First-principles data

substrate-free 1L 2H-WS2 containing an intralayer Al interstitial by r²SCAN+rVV10 (remark: the same atoms are lower as another defect; not checked against measurements) => binding energy of the free neutral atom to the sheet (positive if bound) -1.59 eV
WC (#187), WC structure, uniaxial tensile stress along [0001] superimposed on a constant 8 GPa hydrostatic pressure, stress and strain measured from the pressurized state by RPBE (remark: past the first instability in r2SCAN) => true stress in tension at 15% strain 90.4 GPa, true stress in tension at 17.5% strain 97.9 GPa, true stress in tension at 20% strain 102.9 GPa, true stress in tension at 22.5% strain 105.8 GPa, true stress in tension at 25% strain 107.4 GPa, true stress in tension at 27.5% strain 108.2 GPa
bare GaP(110), reaction PH2C(CH3)3(g) → PHC(CH3)3* + H* (dissociative adsorption; PHC(CH3)3 goes to the Ga atom and H to the P atom) at two bonded surface atoms (bare Ga and bare P), simulation cell of area 1.25 nm² by HSE06-D3(BJ)//r²SCAN+rVV10 (remark: not checked against measurements) => E_ads before reaction (negative = bound) -1.48 eV, ΔE_rxn (separated reactants → product) -1.11 eV
non-crystalline In–Ga–Zn oxide with [In]:[Ga]:[Zn] = 1:3:6, Zn atom (bonded to 4 O; 3.28 Å from the defect) at an O vacancy (charge +2; the missing O was bonded to 2 Ga and 2 Zn; nearest metals Zn at 2.1 Å, Ga at 2.5 Å, Zn at 2.5 Å, Ga at 3.3 Å and Ga at 3.3 Å) by LAK on r²SCAN geometries (remark: such values missed their lab check; a learned potential made the glass; includes a lasting rearrangement of the glass) => ⁶⁷Zn quadrupolar coupling constant C_Q 25.8 MHz